Si: silicon with 1 As added and 2 Si removed, structure 29d757 | PBEsol | energy relative to the starting structure -0.74 eV